Q: What does DFT (r2SCAN) give for the (110) surface of HfTi7 (Im-3m) (remark: perhaps lowered by a distortion)?
A: The E_surf is 1.82 J/m^2.

Task: estimate the DFT (r2SCAN) result for the (100) TcTiPb2O6 surface (C2/m, monoclinic).
Answer: E_surf 1.21 J/m^2

Q: What does DFT (r2SCAN) give for the (100) NbCuCs2S4 surface (Imm2, orthorhombic)?
A: The E_surf is 0.22 J/m^2.

Task: estimate the DFT (r2SCAN) result for the (112) Mg3Sb2 surface (I4_1/acd, tetragonal).
Answer: E_surf 0.42 J/m^2

Q: What does r2SCAN+U give for the (11-20) RuScNi2Ba4O12 surface (R3m, rhombohedral)?
A: The E_surf is 1.03 J/m^2.

Q: What does DFT (r2SCAN) give for the (116) Tc2WO7 surface (I-4m2, tetragonal) (remark: perhaps lowered by a distortion)?
A: The E_surf is 0.83 J/m^2.

Q: What does DFT (r2SCAN) give for the (0001) Ni24Mn3Ge5 surface (R-3m, rhombohedral)?
A: The E_surf is 1.65 J/m^2.

Q: What does DFT (r2SCAN) give for the (210) surface of Ba2ZnAs2 (Ibam)?
A: The E_surf is 0.51 J/m^2.

Q: What does DFT (r2SCAN) give for the (110) Ir8Ni8Sc6Si7 surface (Fm-3m, cubic) (without spin polarization)?
A: The E_surf is 1.79 J/m^2.

Q: What does DFT (r2SCAN) give for the (110) TiPd2O6 surface (P4_2/mnm, tetragonal)?
A: The E_surf is 1.20 J/m^2.

Task: estimate the DFT (r2SCAN) result for the (010) MnNiBi2Sr2Ge2O12 surface (Cc, monoclinic) (remark: perhaps lowered by a distortion).
Answer: E_surf 1.57 J/m^2

Q: What does DFT (r2SCAN) give for the (011) SnCr2TiZrGe surface (Pmc2_1, orthorhombic)?
A: The E_surf is 1.56 J/m^2.

Task: estimate the r2SCAN+rVV10 result for the (100) surface of FeSe2 (Pa-3) (no spin).
Answer: E_surf 1.20 J/m^2

Q: What does r2SCAN+rVV10 give for the (001) MoWS8 surface (P1, triclinic)?
A: The E_surf is 0.11 J/m^2.

Task: estimate the DFT (r2SCAN) result for the (100) CoCrThYSi4 surface (Pmmn, orthorhombic).
Answer: E_surf 1.75 J/m^2

Q: What does DFT (r2SCAN) give for the (103) Pt2Mn surface (I4/mmm, tetragonal)?
A: The E_surf is 1.66 J/m^2.